Computed values

(110) SrTiO3/CaTiO3 perovskite SL, 2/2 cation-plane period, relaxed to zero stress, P-1 symmetry, pseudocubic axes a ≤ b, monodomain at 0 K with the strain fixed | DFT (LDA) (remark: the same calculation in r2SCAN+rVV10 missed its lab check; omits the quantum motion that keeps real SrTiO3 non-polar) | cross-plane relative permittivity ε_r between applied fields of ±1 MV/cm: 178 | field-induced out-of-plane polarization at 1 MV/cm: 15.65 μC cm⁻² | stored energy density U at 1 MV/cm along the stacking direction: 6.63 J/cm³